| Compound | Symmetry | Case | Theory | Remark | Result | experiment |
|---|---|---|---|---|---|---|
| YSc5AlN7 | R3m | - | MACE-MPA-0 (machine-learned potential) | - | volume 11.5 Å³/atom | - |
| TiB2 | I41/amd | - | HSE | - | calculated band gap 0.00 eV | TiB2 (P6/mmm): band gap = 0 eV (a metal, no gap) |
| NaGaSeTe | I212121 | - | r²SCAN | - | volume 29.7 Å³/atom | - |
| TlSiO3 | P-31m | - | PBEsol+D3(BJ) | - | volume 14.4 Å³/atom | - |
| Nb6V | C2/m | - | N12 | - | volume 17.1 Å³/atom | - |
| ordered HgSe0.5Te0.5 | P3m1 | - | BEEF-vdW | - | lowest optical phonon at the zone centre (negative if imaginary) 13.98 cm⁻¹ | - |
| PtO2F2 | P-1 | - | HSE | - | calculated smallest direct gap 2.585 eV | - |
| ZrMo2O8 | C2/m | +2.25% shear strain between [100] and [010] | r²SCAN+D3(BJ) | - | energy relative to the unstrained cell 0.955 meV/atom; shear stress 0.930 GPa | - |
| ordered Ta0.5Nb0.5As0.5P0.5 | Pmm2 | - | HSE | - | density of states within about 0.2 eV of the Fermi level 0.067 states/eV per atom | - |
| ceria (CeO2) | - | +1.5% [001]/[110] shear strain | r²SCAN | - | static dielectric constant 28.5 | unstrained CeO2 (Fm-3m): static permittivity = 21.2 (293 K, at 0.5 to 1.5 MHz) |
| TiMo2SnS8 | P2/m | - | r²SCAN+D3(BJ) | - | magnetic moment 0.27 μB/atom | - |
| Fe9Zn2Cd | Cmmm | - | GGA-PBEsol | doubtful | mean distance from Cd to its 12 nearest neighbours 2.644 Å | - |